Simulation summary

1. In adatom defect in free-standing monolayer MoS2 (2H phase): rev-vdW-DF2 (remark: depends on the cell's size; a carrier spreads over the cell; such values missed their lab check) (+/0) level relative to the valence band maximum 1.33 eV, (+/0) level's depth below the conduction band minimum 0.40 eV, (+1/0) charge transition level relative to the vacuum level -4.83 eV